First-principles data

With RPBE//rev-vdW-DF2, we obtain for the ring-opening step cyclo[C(C)CCC(C)CHCH]* -> CCCHCHC(C)CC* on the Ru(10-15) surface a forward activation barrier from the adsorbed reactant of 1.05 eV.
With rev-vdW-DF2, we obtain for the decomposition of surface-bound CH3CHC(O)CHCHCHCH to surface-bound CH3CHC(O)CHCHCHC and hydrogen adatom on Ir(111) (remark: this method missed its lab check) a forward activation barrier from the adsorbed reactant of 0.53 eV.
With r2SCAN+rVV10//rev-vdW-DF2, we obtain for the reaction MoCp2* → Mo(Cp)* + (Cp)* on Mo(321) (remark: the same calculation in rev-vdW-DF2 missed its lab check; the barrier may be too low, as DFT didn't follow the whole path) a forward activation barrier from the adsorbed reactant of 0.29 eV.
With r2SCAN+rVV10//rev-vdW-DF2, we obtain for the reaction AlH2(hfac)* → AlH(hfac)* + H* on Rh(111) (hfac: hexafluoroacetylacetonate) (remark: the same calculation in rev-vdW-DF2 missed its lab check; the barrier may be too low, as DFT didn't follow the whole path; the slab's lower magnetic state isn't used) a forward activation barrier from the adsorbed reactant of 0.01 eV and a transition-state energy referenced to the vapour-phase reactant of -3.93 eV.
Calculations on the reaction H2* → 2 H* on Si-terminated C54-TiSi2(111) precovered with 8.8 Si per nm² (1.36 nm² cell) with rev-vdW-DF2 (remark: this method missed its lab check on clean surfaces' barriers; DFT didn't follow the whole path) yield a forward activation barrier from the adsorbed reactant of 0.82 eV, an activation barrier for the back reaction starting from separately adsorbed products of 1.19 eV and a transition-state energy referenced to the vapour-phase reactant of 0.76 eV.
With rev-vdW-DF2, we obtain for the reaction iPr-dad* → CH3CH(CH3)NCHCH* + CH3CH(CH3)N* on Si-terminated NiSi2(111) (iPr-dad: 1,4-diisopropyl-1,4-diazabutadiene) (remark: this method missed its lab check) a forward activation barrier from the adsorbed reactant of 1.45 eV and a transition-state energy referenced to the vapour-phase reactant of -1.23 eV.
With r2SCAN+rVV10//rev-vdW-DF2, we obtain for the surface reaction CH3O_ads → HCHO_ads + H_ads on Al3Sc(111), Al/Sc termination (remark: the same calculation in rev-vdW-DF2 missed its lab check) a forward activation barrier from the adsorbed reactant of 1.36 eV.